Simulation summary

dimerized Si(100) slab (2×1 reconstruction, one terminal H per dimer atom), band of the C-C stretch of CH bonded to two C (mixed with the bend of CH bonded to two C; the highest in wavenumber of 4 such; 2 modes per cell) at the reacting site after the step Si-H* + SiPh(OMe)3 → Si-SiPh(OMe)2* + MeOH, supercell cross-section 1.2 nm² by r2SCAN+rVV10 (remark: not checked against measurements; the product may have lower forms) => IR intensity per cell from the dynamic dipole normal to the surface 0.3 km/mol
amorphous In-Ga-Zn oxide (In:Ga:Zn = 1:3:6), In atom (neighbours O at 2.08, 2.21, 2.23, 2.24, 2.25 and 2.25 Å; nearest metal Zn at 3.08 Å; 5.99 Å from the defect) at an O vacancy holding one H (charge 0; as H on metal; the missing O was bonded to 1 In, 1 Ga and 2 Zn; nearest metals Ga at 1.9 Å, Zn at 2.0 Å, Zn at 2.3 Å, In at 2.8 Å and Ga at 3.6 Å) by HSE06 on r2SCAN geometries (remark: not checked against measurements; a learned potential made the glass; it may ionize in a larger cell; this method's Ga and In couplings were 30 to 70% too small in two measured radicals; the isotropic part lacks core polarization; this form is never the stable one in HSE06) => isotropic ¹¹⁵In HFCC 45.5 MHz, ¹¹⁵In hyperfine coupling tensor principal component (smallest in magnitude) 45.1 MHz, intermediate-magnitude principal value of the ¹¹⁵In hyperfine tensor 45.3 MHz, ¹¹⁵In HFCC (largest-magnitude principal component) 46.0 MHz
adsorbate-free Al(111) surface, ordered monolayer of the phosphonic acid C8H19O3P (R-PO(OH)2 → RPO3* + H2, R = octyl), Γ = 4.15 molecules nm⁻², 2/cell by optB88-vdW on rev-vdW-DF2 geometries (remark: not checked against measurements; a thicker slab binds a little more weakly) => energy of reaction per attached molecule starting from the unfunctionalised substrate and the gas (negative if downhill) -4.26 eV
bare β-Ga2O3(010), C atom (in C4H10Ga; bonded to 2 H, C and Ga; C-C 1.53 Å, C-Ga 1.98 Å) of reacted GaEt3 (split into C4H10Ga (on O) and C2H5 (on Ga)), coverage 0.73 per nm² by PBEsol ΔSCF on r2SCAN+rVV10 geometries (remark: not checked against measurements; the surface is metastable, as it has a lower form; other products may be lower) => carbon 1s core-level binding energy shift relative to C with 2 H, C and Ga neighbours in gaseous triethylgallium 0.64 eV
gaseous SiMe3(CH2tBu), name: trimethyl(neopentyl)silane by binary-encounter-Bethe (BEB) theory on G0W0 levels//ωB97X-D3(BJ) (remark: not checked against measurements) => kiz (Maxwellian, Te = 2 eV) 5.1e-16 m³/s, kiz (Maxwellian, Te = 3 eV) 4.9e-15 m³/s, kiz (Maxwellian, Te = 5 eV) 3.5e-14 m³/s, kiz (Maxwellian, Te = 10 eV) 1.9e-13 m³/s
SiH2Cl2 on the bare InAs(110) surface, coverage 0.64 per nm², reacted: split into SiH2Cl (on As) and Cl (on In), 1 Si-Cl bond opened by r2SCAN+rVV10 (remark: this method missed its lab check; other products may be lower) => ΔE_ads, reactive, from the gas phase (exothermic < 0) -0.74 eV
the gas-phase protolysis TiBr4 + CH3CH2OH → Ti(CH3CH2O)Br3 + HBr by ωB97M-V//ωB97X-D3(BJ) (remark: this method missed its lab check on transition metals' reaction enthalpies) => ΔHr(T = 298 K) -29.0 kJ mol⁻¹, reaction free energy ΔG at 100 °C and 1 bar -28.9 kJ mol⁻¹, reaction free energy ΔG at 200 °C and 1 bar -28.4 kJ mol⁻¹, reaction free energy ΔG at 300 °C and 1 bar -27.9 kJ mol⁻¹, reaction free energy ΔG at 400 °C and 1 bar -27.4 kJ mol⁻¹
non-crystalline In-Ga oxide of metal composition In:Ga = 1:5, In atom (bonded to 5 O; 3.53 Å from the defect) at an O vacancy holding two H (charge +2; as one H on metal and a hydroxyl; the missing O was bonded to 3 Ga; nearest metals Ga at 1.8 Å, Ga at 2.1 Å, Ga at 2.1 Å, Ga at 3.1 Å and Ga at 3.6 Å) by LAK on r2SCAN geometries (remark: such values missed their lab check, which had only other elements; a learned potential made the glass; the sign means little, as η is near 1) => ¹¹⁵In NQCC (C_Q) 272 MHz
Si–O bond cleavage in Si(OSiH3)(OH)2-OSiH3 (a cluster model of SiO2) by H3PO4 in aqueous solution, no extra explicit H2O, [etchant] = 1 M, associative mechanism by ωB97M-V/C-PCM//B3LYP-D4 (remark: this method missed its lab check) => effective activation Gibbs energy at 25 °C (maximum rise above the lowest preceding minimum, reactants included) 76.5 kJ mol⁻¹, log10 of the pseudo-first-order Eyring rate constant per bond in s⁻¹ at 25 °C and 1 mol/L etchant -0.6
(101)-oriented α-cristobalite SiO2 with 4.9 single surface silanol groups per square nanometer, etch step (*O)SiF(CH3)2 + HF(g) → *OH + SiF2(CH3)2(g) (HF breaking the last Si-O back bond), supercell cross-section 1.63 nm² by transition-state theory on HSE06-D3(BJ)//r2SCAN+rVV10 (remark: r2SCAN+rVV10 missed its lab check on barriers) => decadic logarithm of the barrier-crossing frequency per vacant site in s⁻¹ from the gas at 1 Torr and 25 °C -8.5, decadic logarithm of the barrier-crossing frequency per vacant site in s⁻¹ from the gas at 1 Torr and 250 °C -3.7, decadic logarithm of the barrier-crossing frequency per vacant site in s⁻¹ from the gas at 1 Torr and 600 °C -1.1, log10 of the rate constant in s⁻¹ for passage from the adsorbed state through the TS at 25 °C -7.8, log10 of the rate constant in s⁻¹ for passage from the adsorbed state through the TS at 250 °C 1.2, log10 of the rate constant in s⁻¹ for passage from the adsorbed state through the TS at 600 °C 6.0
IrF6 on IrSi(011) (axes b < a < c), Si termination, precovered with 7.6 I per nm², cell cross-section 1.57 nm^2 by optB88-vdW//rev-vdW-DF2 (remark: the same calculation in rev-vdW-DF2 missed its lab check on clean surfaces; the layer rearranges into a higher form than its reference, and a lower one may exist) => energy of adsorption (negative = exothermic) -2.46 eV
WC in P-6m2, dissolved V, rich limits set by the pure elements or spontaneous vacancies, ignoring other compounds by optB86b-vdW on r2SCAN geometries (remark: the same calculation in r2SCAN missed its lab check) => equilibrium activation energy for diffusion by the W vacancy mechanism, relative to its most stable site (W-rich limit) 10.11 eV, Q (V_W mechanism, equilibrium, C-rich, from the most stable site) 9.62 eV
a-In–Ga–Zn–O with cation ratio In:Ga:Zn = 5:1:3, O atom (bonded to 3 In and 1 Zn; 3.33 Å from the defect) at an O vacancy (charge +2; the missing O was bonded to 2 In and 2 Zn; nearest metals In at 2.1 Å, Zn at 2.4 Å, In at 2.6 Å, Zn at 2.8 Å and Zn at 2.8 Å) by LAK on r2SCAN geometries (remark: such values missed their lab check; a learned potential made the glass; includes a lasting rearrangement of the glass) => C_Q (e²qQ/h) of ¹⁷O -1.73 MHz
an intermediate of the gas-phase ligand exchange VOCl3 + AlI3 → VOCl2I + AlClI2, singlet, with both the old and the new bonds by ωB97X-D3(BJ) => S_rel (298 K, 1 bar, separated reactants as zero) -168.9 J/(mol K), Hirshfeld charge of the first reactant fragment -0.04 e
F on N's site with added H near the interface of Al2O3 on GaN(0001), depth 6.2 Å in the GaN, Ga-polar (0001) face against Al2O3, interface 1 by HSE06 (remark: one site in one model; shallow levels aren't counted) => energetically favoured charge state with EF at the top of the GaN valence band 3 e, stable charge state for the Fermi level at the GaN conduction band minimum 1 e
bixbyite In2O3 in Ia-3, #206, Mg–vacancy complex (Mg_In–V_In), In sites with 6 O ligands, mean bond length 2.18 Å, and 6 O ligands, mean bond length 2.19 Å, net spin moment 4 μB when the charge is +2 and 3 μB when it is +1 by HISS (remark: the same atoms are lower as another defect) => generalized coordinate change ΔQ, charge states +2/+1 3.14 amu^½ Å, maximum ionic displacement between the +2 and +1 charge states 0.18 angstrom
interstitial O near the interfaces of the Si(001)/SiO2/Hf0.5Zr0.5O2 stack, 1.5 Å into the amorphous SiO2 from interface 2, the first interface of SiO2 with Hf0.5Zr0.5O2, bonded to 1 O + 1 Si at charge 0, bonded to 2 Si at charge -2 by HSE06 (remark: one site in one model; one charge is only metastable; not converged with the cell's size; this method missed its lab check) => thermodynamic transition level ε(0/-2) relative to the Si valence band maximum -0.65 eV, depth of the (0/-2) transition level below the Si conduction band edge 1.77 eV, Et − Ev (0/-2), a-SiO2 2.95 eV, EC − Et (0/-2, a-SiO2) 4.53 eV, Et − Ev (0/-2), a-Hf0.5Zr0.5O2 2.46 eV, EC − Et (0/-2, a-Hf0.5Zr0.5O2) 2.85 eV
tetragonal BaTiO3 in P4mm, #99, C replacing Ba (C_Ba) by r2SCAN with HSE06 band edges (remark: the perfect host is probably unstable at 0 K; the host's gap is unsure) => (0/+2) charge transition level below the CBM 0.22 eV
Cu(P(CH3)3)(acac) adsorbed on Al-terminated θ-CuAl2(001) precovered with 5.5 CH3 per nm², 1.83 nm² cell, acac: acetylacetonate by rev-vdW-DF2 (remark: the surface itself rearranges; the layer rearranges into a higher form than its reference, and a lower one may exist; it may split as it lands) => smallest bond length between Cu of the adsorbate and Al of the surface 2.42 angstrom, smallest bond length between O of the adsorbate and Al of the surface 1.84 angstrom, smallest bond length between C of the adsorbate and Al of the surface 2.11 angstrom, r_max(C–C), adsorbate-internal bonds 1.52 angstrom, d_Cu–O of the adsorbed species 2.15 angstrom, longest C-O bond length in the adsorbate 1.52 angstrom
a-In–Ga–Zn–O with cation ratio In:Ga:Zn = 1:2:1, Ga atom (bonded to 4 O at 1.82 to 1.93 Å) (the higher in coupling of 2 such), melt-quench model no. 7, without defects by r2SCAN with semicore states (remark: such values missed their lab check; a learned potential made the glass) => gallium-71 quadrupolar coupling C_Q 21.3 MHz
MoF6 adsorbed on a silicon-terminated Mo3Si(110) slab precovered with 14.8 fluorine atoms per nm², cell cross-section 1.35 nm^2 by rev-vdW-DF2 (remark: the surface itself rearranges; the layer has a lower arrangement that the search missed; may include a further rebuilding of the surface) => adsorbate net charge from Bader charge analysis -0.37 e, adsorbate-induced work function change 0.31 eV, largest harmonic frequency of the adsorbed species 711 cm⁻¹
gaseous CuC14F21H12O8P2 in the saturated vapor over solid Cu2(C6H6F9O3P)4(O2CCF3)2 (C6H6F9O3P has SMILES FC(F)(F)COP(OCC(F)(F)F)OCC(F)(F)F), type: molecular crystal, space group: P21/c, Z (primitive): 2, model: ordered (actual crystal disordered) by r2SCAN-D4//rev-vdW-DF2 (remark: the same calculation in rev-vdW-DF2 missed its lab check on differences between like compounds; melting and decomposition are ignored; this method overstates metal-organics' vapor pressures, on average over tenfold; a very soft mode may overstate the entropy and pressure) => vapor mole fraction yi at P_sat = 1 Torr 0.84
w-AlN, C–Sc complex (C_N–Sc_Al), charge 0, spin 1/2, about C3v symmetry, nucleus: Al with 4 N at 1.88 to 1.89 Å, 4.24 Å from the atom with the most spin, mean of 6 alike by HSE06 (remark: the isotropic part lacks core polarization) => smallest-magnitude principal value of the ²⁷Al hyperfine tensor -0.10 MHz, aluminum-27 A-tensor principal value ranked second by magnitude 0.27 MHz, aluminum-27 A-tensor principal value with the largest magnitude 1.49 MHz
MgF2(110), ligand transfer F* + Al(CH3)3 → CH3* + AlF(CH3)2, which hands CH3 to a top Mg atom (originally bonded to 5 F; already with 1 CH3 in place of as many F), 1.58 nm² cell by RPBE//r2SCAN+rVV10 (remark: not checked against measurements; the product has a lower form) => reaction energy at infinite separation of both reactants and products 2.15 eV
cubic diamond (C), Sc substitutional (Sc_C), charge 0, spin 1/2, about Cs symmetry, nucleus: C with 4 C at 1.52 to 1.54 Å, 3.63 Å from the atom with the most spin, mean of 2 alike by r2SCAN on HSE06 geometries => Voronoi spin population of the atom 0.009 electrons
Si–H bond scission by OH⁻(aq) in the SiGe model cluster SiH(GeH3)(OH)–H, 3 extra explicit H2O, [etchant] = 1 M, associative alternative to the lowest pathway found by PBE0-D3(BJ)/SMD//B3LYP-D4 (remark: this method missed its lab check) => effective activation Gibbs energy at 25 °C (maximum rise above the lowest preceding minimum, reactants included) 59.8 kJ mol⁻¹
reaction Ir(C2H4)2(acac)(g) + 13/2 H2(g) → Ir(s) + 2 CO(g) + 7 CH4(g), acac: acetylacetonate by CCSD(T) with measured sublimation enthalpies => reaction enthalpy ΔH at T = 298 K -5.20 eV
first transition state in the aqueous cleavage of the Si-N bond of SiCl(OH)2-NHSiH3 (a cluster model of nitride with leftover Cl) by HF2⁻, 3 further explicit waters, etchant at 1 mol/L, associative path; at this point: Si-F forms by B3LYP-D4/C-PCM => Si–N distance to the leaving group 1.823 angstrom, imaginary-mode frequency νi (magnitude) 197 cm⁻¹, interatomic distance r(Si-F) for the developing bond 2.353 angstrom, ∠(forming bond, bond to LG) 76 deg
Ge_2O≡Ge dangling bond near the Ge(001)/Al2O3 interface, 0.3 Å into the Ge from interface 2, the lower (001) face of Ge against Al2O3, total charge 0, reaction: Ge-H → bare Ge + H on a nearby anion by HSE06 + transition-state theory with a kT/h prefactor (remark: one path at one site in one model; the products have a lower arrangement; not checked against measurements) => zero-point-corrected log10 of the reverse reaction rate in s⁻¹ at 125 °C 9.1, zero-point-corrected log10 of the reverse reaction rate in s⁻¹ at 400 °C 10.9
gaseous W(CO)(N2), name: carbonyl(dinitrogen)tungsten by binary-encounter-Bethe (BEB) theory on G0W0 levels//ωB97X-D3(BJ) (remark: not checked against measurements; a ground state's spin is unsure) => maximum total electron ionization cross section σ_max 14.0 Å², energy of the electron-impact ionisation cross-section maximum 70 eV
bond-breaking step NH3* → NH2* + H* on bromine-precovered molybdenum (321), 7.2 Br nm⁻², cell cross-section 1.11 nm^2 by RPBE//rev-vdW-DF2 (remark: not checked against measurements) => reaction energy relative to isolated adsorbed species, without coadsorbate interactions -0.76 eV
Ga_Si substitutional defect near the SiO2/Al0.25Ga0.75N interface, polar-face model, 5.8 Å into the amorphous SiO2 from interface 2, the N face, (000-1), of Al0.25Ga0.75N against SiO2, at a site bonded to 4 O, Fermi level at the VBM of Al0.25Ga0.75N, against α-Ga and Si by HISS (remark: one site in one model; includes a wider rearrangement of the stack; a hybrid's energy for a metal is a doubtful reference; not checked against measurements) => formation energy, charge state +1 4.54 eV